DFT results

ZnGa3As3Te (R3m), (11-20) surface, against: TiO2; r2SCAN+rVV10; depth of the valence band maximum below the vacuum level in semilocal DFT 5.14 eV; CBM depth below vacuum (semi-local functional) 4.37 eV